[HSE] 2H-MoS2, carbon atom occupying a sulfur lattice site complexed with a titanium atom occupying a molybdenum lattice site (remark: shallow levels aren't counted): highest stable charge = 0 e, lowest stable charge = -2 e
[r²SCAN+U] MgMnGe2O6 (C2/c), (110) surface, ending in O over Mn: surface energy = 0.8 J/m2
[r²SCAN] Pb2ZrTiO6 (Cm), (010) surface, ending in half a plane of O over Pb2ZrTiO2: mean surface energy = 1.11 J/m², filled surface states above valence top = 0.41 eV, mean tensile surface stress averaged over directions = 2.1 N/m
[r²SCAN+rVV10 with HSE06 band edges] triclinic ZnIn2TeSe3 (No. 1), nickel atom occupying a zinc lattice site: transition level above valence band (+1/0) = 0.00 eV, transition level below conduction band (+1/0) = 1.66 eV, transition level above valence band (0/-1) = 1.30 eV, transition level below conduction band (0/-1) = 0.36 eV
[HSE] monoclinic BaSi7N10 (No. 7), nitrogen vacancy, site at 0.22 0.16 0.34, multiplicity 2, Wyckoff letter a (remark: further charges may be stable): transition level above valence band (+3/+1) = 0.54 eV, transition level below conduction band (+3/+1) = 4.73 eV, transition level above valence band (+1/0) = 3.16 eV, transition level below conduction band (+1/0) = 2.11 eV, transition level above valence band (0/-1) = 3.71 eV, transition level below conduction band (0/-1) = 1.57 eV
[DD-RSH-CAM] tetragonal NaBH4 (No. 137), silicon atom occupying a boron lattice site (remark: further charges may be stable): transition level above valence band (+1/-1) = 6.73 eV, transition level below conduction band (+1/-1) = 3.22 eV
[r²SCAN+U] Y2NiMnO6 (P21/c): volume = 11 Å³/atom
[r²SCAN+rVV10] Sr2As (I4/mmm), (001) surface, ending in Sr over As: outer atoms move out from slab middle (Sr) = -0.04 Å
[HSE] tetragonal LaVO4 (No. 141), interstitial vanadium: transition level above valence band (+4/+3) = 1.62 eV, transition level below conduction band (+4/+3) = 2.97 eV, transition level above valence band (+3/+2) = 1.79 eV, transition level below conduction band (+3/+2) = 2.80 eV
[HSE] monoclinic ZrO2, aluminum atom occupying a zirconium lattice site complexed with a silicon atom occupying a zirconium lattice site (remark: the host may rearrange around Al_Zr–Si_Zr(+1)): transition level above valence band (+1/0) = 0.65 eV, transition level below conduction band (+1/0) = 4.56 eV
[r²SCAN+rVV10 with HSE06 band edges] Sr2MgBiSb (Cmc21), Sr vacancy, site 4a at 0 0.03 0: transition level above valence band (0/-1) = 0.03 eV, transition level below conduction band (0/-1) = 1.15 eV, transition level above valence band (-1/-2) = 0.10 eV, transition level below conduction band (-1/-2) = 1.08 eV
[r²SCAN with HSE06 band edges] orthorhombic PtP2O6 (No. 53), carbon atom occupying an oxygen lattice site, Wyckoff site 4g, x = 0.25, y = 0.35, z = 0.25 (remark: further charges may be stable): zero phonon line (electron capture at charge 0) = 2.40 eV, relaxation energy (electron capture at charge 0) = 0.66 eV, mean phonon energy (electron capture at charge 0) = 89 meV, lower bound on the Huang Rhys factor (electron capture at charge 0) = 7.4, classical barrier to nonradiative capture (electron capture at charge 0) = 1.15 eV, emission peak if radiative (electron capture at charge 0) = 1.74 eV
[r²SCAN] monoclinic strontium phosphide (SrP2) (No. 14), (11-1)-oriented surface, terminated by P over P, Sr and P: surface energy = 0.7 J/m2
[r²SCAN with HSE06 band edges] tetragonal copper indium aluminum selenide (Cu2InAlSe4) (No. 82), fluorine atom occupying a selenium lattice site, growth conditions most conducive to defect formation: formation energy with Fermi level at valence band top (charge +1) = 1.11 eV, formation energy with Fermi level at valence band top (charge -1) = 3.15 eV
[r²SCAN+rVV10] monoclinic tin sulfide (Sn2S3) (No. 11), (100)-oriented surface, terminated by Sn over S and, on the other side, terminated by S over SnS: mean surface energy = 0.34 J/m², mean tensile surface stress averaged over directions = 0.4 N/m
[r²SCAN] Na2PtSe2 (Cmc21), (010) surface, ending in Se over Na: outer atoms move out from slab middle (Se) = 0.16 Å
[r²SCAN] orthorhombic intermetallic ScMgNi(021) (No. 63), terminated by Sc over MgNi: tensile surface stress averaged over directions = 0.8 N/m
[r²SCAN] InGaZnO4 (P2/m), N migration by the interstitial mechanism, ordered crystalline, charge +3: migration barrier (along [0 1 0]) = 0.98 eV, upper bound on the migration barrier (within the (0 0 1) plane) = 1.35 eV, upper bound on the migration barrier (in all three dimensions) = 1.95 eV
[r²SCAN+rVV10] Y3As2 (P-3m1): layer thickness between outermost nuclei = 6.44 Å, layer strain when freed = -0.4 %, layer spacing in the crystal = 9.57 Å, shortest contact between layers = 3.86 Å
[r²SCAN] orthorhombic CaHfO3(010), terminated by CaO over O, from the bulk band edges: electron affinity = -0.1 eV
[r²SCAN] scheelite-type CaMoO4 (No. 88), self-trapped electron polaron: trapping energy = 0.70 eV, level below conduction band = 1.69 eV, distortion energy = 0.99 eV, hopping barrier = 0.29 eV
[r²SCAN+rVV10] monoclinic silver zinc indium telluride (AgZnInTe3) (No. 8): energy above hull = 14 meV/atom, cohesive energy = 2.88 eV/atom, density = 5.88 g/cm³, formation energy with spin-orbit coupling = -0.374 eV/atom
[r²SCAN] diamond cubic Si, substitutional boron dopant complexed with a substitutional zinc dopant (remark: at or just beyond a band edge in HSE06): transition level above valence band (+1/0) = -0.09 eV, transition level above valence band (-2/-3) = 0.99 eV
[r²SCAN+rVV10 with HSE06 band edges] tetragonal ordered Hg0.25Cd0.75Te (No. 121), interstitial tellurium, growth conditions most conducive to defect formation: formation energy with Fermi level at valence band top (charge +3) = 1.90 eV, formation energy with Fermi level at valence band top (charge +2) = 1.16 eV, formation energy with Fermi level at valence band top (charge +1) = 1.34 eV, formation energy with Fermi level at valence band top (charge 0) = 1.62 eV, formation energy with Fermi level at valence band top (charge -1) = 3.66 eV
[HSE] orthorhombic calcium magnesium chromium nitride (Ca2MgCrN4) (No. 31), (010)-oriented surface, terminated by Ca2N2 over MgCr, from the bulk band edges: ionization energy = 3.7 eV
[HSE] inverse spinel Mg2SnO4 (No. 74), nitrogen atom occupying an oxygen lattice site, crystallographic site 8i, (x, y, z) = (0.23, 0.25, 0.0): transition level above valence band (+1/0) = 0.79 eV, transition level below conduction band (+1/0) = 3.69 eV, transition level above valence band (0/-1) = 2.42 eV, transition level below conduction band (0/-1) = 2.06 eV
[r²SCAN] M-type YTaO4(010), terminated by 2 O over Y: tensile surface stress averaged over directions = 1.1 N/m
[r²SCAN] tetragonal molybdenum boride (Mo3B2) (No. 127), (201)-oriented surface, terminated by B over Mo: work function = 4.7 eV
[r²SCAN] tetragonal intermetallic Sr2AuAl7(100) (No. 99), terminated by SrAuAl3 over SrAl4 and, on the other side, terminated by SrAl4 over SrAuAl3: mean surface energy = 0.98 J/m², mean tensile surface stress averaged over directions = 1.5 N/m
[r²SCAN] α″-Fe8N(001), terminated by a half layer of Fe over 2 Fe and, on the other side, terminated by a half layer of Fe over Fe4N: mean surface energy = 2.38 J/m², mean tensile surface stress averaged over directions = 2.4 N/m
[r²SCAN+U] monoclinic calcium manganese fluoride (CaMnF5) (No. 15), (10-2)-oriented surface, terminated by F over CaMnF3: surface energy = 0.4 J/m2
[r²SCAN] trigonal AgIrSbO6(10-12) (No. 163), terminated by 2 O over 2 O and IrSb: moment within spheres of topmost atoms (Ir) = 0.24 μB